We ran TASK on Bi4Sb2Se3 [P-3m1] and found that its harmonic average of the effective mass of holes over crystal directions is 0.193 m0.
We ran r²SCAN on ordered BeCdS0.5Te1.5 [Pmm2] and found that its harmonic average of the effective mass of holes over crystal directions is 0.322 m0.
When Pt4I5Br3 [P1] is calculated with r2SCAN+SOC (remark: doubtful), the harmonic average of the effective mass of holes over crystal directions is 2.693 m0.
We ran r²SCAN on ordered Mg2Sn0.5Si0.5O4 [P3m1] and found that its harmonic average of the effective mass of holes over crystal directions is 3.693 m0.